{"formula": "α-cristobalite SiO2(101) with 4.9 single silanols per nm²", "case": "C atom (in C3H9Si; bonded to 3 H and Si; one of 3 alike) of the adsorbed product of the step O-H* + SiMe3Cl → O-SiMe3* + HCl, coverage 0.61 per nm²", "xc": "r2SCAN+rVV10", "remark": "the product may have lower forms", "bond length C-H [Å]": 1.09, "bond length C-Si [Å]": 1.86, "height above the adsorbate-free surface's top heavy atom [Å]": 1.6}
{"formula": "Mo(110) (clean surface)", "case": "C atom (bonded to 3 H and C; one of 3 alike) of intact adsorbed (2,4-dimethylpentadienyl)(ethylcyclopentadienyl)ruthenium, surface concentration Γ = 0.89 nm⁻²", "xc": "r2SCAN+rVV10", "remark": "partly dissociated, with a bond stretched by over 18%", "bond length C-H [Å]": 1.09, "bond length C-C [Å]": 1.53, "height above the adsorbate-free surface's top heavy atom [Å]": 6.0}
{"formula": "0.25 ML O(hcp)/Ru(0001)-(2×2)", "case": "C atom (bonded to 3 H and C) of intact adsorbed EtCOOH, surface concentration Γ = 0.99 nm⁻²", "xc": "r2SCAN+rVV10", "bond length C-H [Å]": 1.09, "bond length C-C [Å]": 1.52, "height above the adsorbate-free surface's top heavy atom [Å]": 3.0}
{"formula": "clean monoclinic HfO2(-111) surface", "case": "C atom (bonded to H and 2 C; one of 5 alike) of intact adsorbed aniline, surface concentration Γ = 0.76 nm⁻²", "xc": "r2SCAN+rVV10", "bond length C-H [Å]": 1.08, "shortest bond length C-C [Å]": 1.39, "longest bond length C-C [Å]": 1.40, "height above the adsorbate-free surface's top heavy atom [Å]": 1.7}
{"formula": "adsorbate-free Si(100) with buckled Si-Si dimers in a p(2×2) arrangement", "case": "C atom (bonded to H and 2 C, and to Si of the surface; one of 2 alike) of intact adsorbed aniline, surface concentration Γ = 0.85 nm⁻²", "xc": "r2SCAN+rVV10", "bond length C-H [Å]": 1.09, "bond length C-C [Å]": 1.50, "bond length C-Si (to the surface) [Å]": 2.00, "height above the adsorbate-free surface's top heavy atom [Å]": 1.7}
{"formula": "gaseous butylamine (BuNH2)", "case": "C atom (bonded to 2 H and 2 C; C-C 1.52 to 1.53 Å), free gas-phase molecule", "xc": "r2SCAN+rVV10", "bond length C-H [Å]": 1.10}